HfTiMoCu in P4mm, (110) surface plane, 9.1 Å thick layer by DFT-HSE06 -> mean density of states in a window of roughly ±0.2 eV centred on E_F 0.673 states/eV per atom
CaIr2GaSi, (100) slab, ≈8-Å-thick layer with the outermost Ca substituted by Sr, indices in the ordered crystal's lattice basis by DFT-PBEsol (remark: doubtful) -> mean density of states in a window of roughly ±0.2 eV centred on E_F 0.440 states/eV per atom
CrWN2 in R3m by r²SCAN+rVV10 (remark: not the ground state) -> mean density of states in a window of roughly ±0.2 eV centred on E_F 0.433 states/eV per atom, average Fermi velocity 3.652 10⁵ m/s, spin polarization near the Fermi level -14.22 %, max. atomic spin moment m_s 2.586 μ_B
Ti4CoPd in P4/mmm, (101) surface, 11.4 Å film by WC -> mean density of states in a window of roughly ±0.2 eV centred on E_F 1.013 states/eV per atom, max. atomic spin moment m_s 0.100 μ_B